{"compound": "marcasite-type RuP2", "method": "DFT (r2SCAN)", "elastic-constant Debye temperature TD [K]": 668.7}
{"compound": "Sn3Si5", "space_group": "Pmm2", "method": "PET-OMat-S (machine-learned potential)", "elastic-constant Debye temperature TD [K]": 328.3}
{"compound": "wurtzite CdTe", "space_group": "P63mc", "method": "DFT (r2SCAN)", "elastic-constant Debye temperature TD [K]": 160.7, "lab value": "CdTe (cubic, F-43m): Debye temperature 160 K"}
{"compound": "tetragonal Sc2InAlN4", "space_group": "P4/mmm", "method": "DFT (PBEsol)", "elastic-constant Debye temperature TD [K]": 749.3}
{"compound": "orthorhombic ordered Sn0.4Si0.1Ge0.5", "space_group": "Imm2", "method": "MACE-MPA-0 (machine-learned potential)", "elastic-constant Debye temperature TD [K]": 216.2}
{"compound": "cubic FeRu", "space_group": "Pm-3m", "method": "PET-OMat-S (machine-learned potential)", "elastic-constant Debye temperature TD [K]": 426.0}
{"compound": "MgMnO2", "space_group": "Cm", "method": "PET-OMat-S (machine-learned potential)", "elastic-constant Debye temperature TD [K]": 458.6}
{"compound": "monoclinic MgGeO3", "space_group": "C2/m", "method": "DFT (PBE)", "elastic-constant Debye temperature TD [K]": 583.8}
{"compound": "rhombohedral Na4HgSb2", "space_group": "R-3m", "method": "WC", "elastic-constant Debye temperature TD [K]": 156.7}
{"compound": "AgCuAl2Se4", "space_group": "I-4", "method": "DFT (PBEsol)", "elastic-constant Debye temperature TD [K]": 255.7}
{"compound": "trigonal InAl2As2P", "space_group": "P3m1", "method": "DFT (r2SCAN)", "elastic-constant Debye temperature TD [K]": 363.8}
{"compound": "B2 FeRh", "space_group": "Pm-3m", "method": "DFT (PBE)", "elastic-constant Debye temperature TD [K]": 394.6}
{"compound": "GaAlN2", "space_group": "P3m1", "method": "PBEsol+D3", "elastic-constant Debye temperature TD [K]": 727.0}
{"compound": "α-MoB2", "method": "DFT (r2SCAN)", "elastic-constant Debye temperature TD [K]": 767.0, "lab value": "MoB2 (phase not stated): Debye temperature 534 K (calorimetric, low-temperature heat capacity)"}
{"compound": "LaGa2", "space_group": "P6/mmm", "method": "DFT (PBEsol)", "elastic-constant Debye temperature TD [K]": 335.8}
{"compound": "ε-Fe", "method": "DFT (r2SCAN)", "remark": "doubtful", "elastic-constant Debye temperature TD [K]": 705.9, "lab value": "Fe (Im-3m): Debye temperature 453 K (calorimetric, fitted to heat capacity curve)"}
{"compound": "cubic ordered Si0.5Sn0.5", "space_group": "Fm-3m", "method": "PET-OMat-S (machine-learned potential)", "elastic-constant Debye temperature TD [K]": 214.2}
{"compound": "rhombohedral LiNbCl6", "space_group": "R-3", "method": "DFT (PBEsol)", "elastic-constant Debye temperature TD [K]": 223.9}
{"compound": "monoclinic Ga4Al4NP7", "space_group": "Cm", "method": "GFN1-xTB (tight binding)", "elastic-constant Debye temperature TD [K]": 421.1}
{"compound": "cubic Co", "space_group": "Fm-3m", "method": "DFT (LDA)", "elastic-constant Debye temperature TD [K]": 547.4, "lab value": "Debye temperature 410 K (cubic)"}
{"compound": "trigonal Al6PAs2Sb3", "space_group": "P3m1", "method": "DFT (r2SCAN)", "elastic-constant Debye temperature TD [K]": 353.8}
{"compound": "cubic MoNiSi", "space_group": "F-43m", "method": "DFT (PBEsol)", "elastic-constant Debye temperature TD [K]": 351.1}
{"compound": "W2MoO9", "space_group": "Cmmm", "method": "DFT (PBE)", "elastic-constant Debye temperature TD [K]": 594.1}
{"compound": "rhombohedral Si7C3", "space_group": "R3m", "method": "GFN1-xTB (tight binding)", "remark": "doubtful: it relaxed to a cell whose proportions differ from the given one's by over 8%", "elastic-constant Debye temperature TD [K]": 704.2}
{"compound": "trigonal ordered GaP0.5Sb0.5", "space_group": "P3m1", "method": "DFT (PBE)", "elastic-constant Debye temperature TD [K]": 300.5}
{"compound": "orthorhombic GaB3Sb4", "space_group": "Amm2", "method": "DFT (PBEsol)", "elastic-constant Debye temperature TD [K]": 374.1}
{"compound": "trigonal NaLiNb2O4", "space_group": "P-3m1", "method": "DFT (PBE)", "elastic-constant Debye temperature TD [K]": 635.1}
{"compound": "monoclinic ordered AlP0.6As0.4", "space_group": "Cm", "method": "GFN1-xTB (tight binding)", "elastic-constant Debye temperature TD [K]": 410.9}
{"compound": "monoclinic ordered AlP0.5As0.5", "space_group": "Pm", "method": "PET-OMat-S (machine-learned potential)", "elastic-constant Debye temperature TD [K]": 444.8}
{"compound": "orthorhombic Ga2AlAsSb2", "space_group": "Imm2", "method": "DFT (PBE)", "elastic-constant Debye temperature TD [K]": 278.5}
{"compound": "In2BSb3", "space_group": "Imm2", "method": "PET-OMat-S (machine-learned potential)", "elastic-constant Debye temperature TD [K]": 229.8}
{"compound": "dhcp Al", "system": "P63/mmc before relaxation", "method": "DFT (r2SCAN)", "elastic-constant Debye temperature TD [K]": 500.2, "lab value": "Al (Fm-3m): Debye temperature 428 K (referred to 0 K)"}